DFT results

Formula; Symmetry; Case; Theory; Result
As5 In6 P1; Cm, monoclinic; biaxially strained by -4.5% in the (100) plane; DFT-r2SCAN; "longest As–neighbour distance in the first coordination sphere 2.616 Å; strain component in the direction normal to (100) 4.756 %"
Y2GeSiO7; Cm; +0.5% biaxial strain in the (010) plane; DFT-r2SCAN; effective mass of electrons 0.48 m0